First-principles data

O vacancy with 2 added H atoms near the amorphous Al$_2$O$_3$/amorphous InGaZnO$_4$ interface, at a depth of 1.4 Å in amorphous Al$_2$O$_3$ from interface 2 by r2SCAN meta-GGA (remark: one site in one model; a nearby site is lower; a lower state of another sort isn't counted; a lower structure may be missing; the passivant doesn't stay bonded at the defect; includes a wider rearrangement of the stack; an unsure charge correction; not checked against measurements) -> interstitial-H binding energy (positive if bound) relative to 2 separate H_i 5.2 Å into amorphous Al$_2$O$_3$, Fermi energy at the a-InGaZnO$_4$ VBM -0.23 eV, binding energy of 2 H atoms relative to separate interstitials 5.2 Å into amorphous Al$_2$O$_3$ (positive if bound), Fermi level in the middle of the amorphous InGaZnO$_4$ band gap -0.23 eV, energy gained by binding 2 separate interstitial H atoms from 5.2 Å into a-Al$_2$O$_3$ (positive if bound), E$_F$ at the bottom of the a-InGaZnO$_4$ conduction band -0.23 eV